Simulation summary

Formula	Case	Functional	Result
gaseous AuF3⁺	doublet, cation of: gold trifluoride	ωB97X-D3(BJ)	Hirshfeld charge on the Au atom 1.17 e; least positive Hirshfeld charge on one F atom -0.06 e; most positive Hirshfeld charge on one F atom -0.05 e; Hirshfeld spin population on the Au atom 0.40; lowest Hirshfeld spin population on one F atom -0.03; highest Hirshfeld spin population on one F atom 0.32
gaseous AuCl3	name: gold trichloride	ωB97X-D3(BJ)	Hirshfeld charge on the Au atom 0.56 e; least positive Hirshfeld charge on one Cl atom -0.24 e; most positive Hirshfeld charge on one Cl atom -0.08 e
gaseous Au(CNMe)⁻	singlet, in loosely held pieces, anion of: (methyl isocyanide)gold	ωB97X-D3(BJ)	Hirshfeld charge on the Au atom -0.84 e